[vdW-DF2] wurtzite ZnS (P6_3mc), +2% (10-10) biaxial strain: energy relative to the unstrained structure = 5.682 meV per atom, direction-averaged in-plane stress σ_ip (positive for tension) = 2.156 GPa
[r2SCAN meta-GGA] La2GeMoO8 (I-4), +2.4% biaxial strain in the (001) plane, other dimensions held: energy relative to the unstrained structure = 14.68 meV per atom, direction-averaged in-plane stress σ_ip (positive for tension) = 6.755 GPa
[r2SCAN meta-GGA] rhombohedral Pb4SnSTe4 (R-3m), +2% (10-10) biaxial strain: energy relative to the unstrained structure = 5.838 meV per atom, direction-averaged in-plane stress σ_ip (positive for tension) = 1.411 GPa
[PET-OMAD-S (machine-learned potential)] orthorhombic Ba6NaCd2In3 (Immm), under biaxial strain of +2% in the (010) plane, other dimensions fixed: energy relative to the unstrained structure = 4.078 meV per atom, direction-averaged in-plane stress σ_ip (positive for tension) = 0.827 GPa